Simulation summary

amorphous SiO2 with 4.1×10¹⁴ OH/cm², tetrakis(dimethylamido)hafnium adsorbed on a full inhibitor layer of butyltrihydroxysilane (bound by Si(nBu)(OH)3 + H* → SiC4H11O2* + H2O; 2.8 per nm²), simulation cell cross-section 1.45 nm² by r2SCAN+rVV10 (remark: not checked against measurements; one patch of a glass that a learned potential made; the slab has a lower form) -> molecular adsorption energy (negative if bound) -1.40 eV